DFT results

We ran DFT (r2SCAN) on an O atom (neighbours Ga at 1.94 Å (which has 5 O), Ga at 1.99 Å (5 O), Zn at 2.06 Å (4 O), In at 2.22 Å (6 O); H at 2.24 Å; 2.24 Å from the defect) at interstitial H (charge 0; as H on metal; nearest metals In at 2.0 Å, Ga at 2.1 Å, Ga at 2.7 Å, Ga at 2.7 Å and In at 2.8 Å) in amorphous InGaZnO<sub>4</sub> cooled from the melt at 3 K/ps (remark: a learned potential made the glass; the structure isn't a minimum in HSE06; this form is never the stable one in HSE06) and found that its Fermi contact coupling A<sub>iso</sub> of ¹⁷O is -16.4 MHz, its smallest-magnitude principal component of the oxygen-17 hyperfine interaction is -2.0 MHz, its ¹⁷O hyperfine principal value (intermediate in magnitude) is -2.1 MHz and its ¹⁷O hyperfine coupling A<sub>zz</sub> (largest-magnitude principal value) is -45.0 MHz.